Computed values

At the r²SCAN level, AgVOF4 [P21/c, #14] shows a maximum site-projected spin moment of 0.000 Bohr magnetons.

According to PBE+U, Na4CuFeF8 [I4/mcm, #140] has a maximum site-projected spin moment of 3.800 Bohr magnetons.